According to EV93, La₄YIn₅ [#123] has a calculated energy band gap of 0.00 eV.
According to MS1, TaWNb₂Co₆Al₆ [#107] (remark: doubtful: it includes the strain energy of another functional's geometry) has a formation energy from the elements of -0.19 eV per atom.